crystal & symmetry & case & theory & remark & result \\
\hline
(10$\bar{1}$0) MgSc$_4$PtCu$_2$ surface & R$\bar{3}$m & 6.7 Å slab & PET-OMat-S (machine-learned potential) & - & γ$_{surf}$ 1.21 J/m2 \\
CaY3 & P-6m2 & - & PET-OMat-S (machine-learned potential) & - & cell volume per atom 34.5 Å3/atom \\
Ca$_2$LaSe$_3$ & P$\bar{3}$m1 & substitutional sulfur on the selenium site (next to 3 Ca and 3 La), site fraction 1/12 & AM05 & - & DOS within ~0.4 eV of E$_F$ 0.292 states/eV per atom \\
Zr$_6$CuGa$_2$ & P31m & substitutional tin on the gallium site, site fraction 1/12 & PET-OMat-S (machine-learned potential) & doubtful: it relaxed to a cell whose proportions differ from the given one's by over 8% & energy of substitution -0.09 eV \\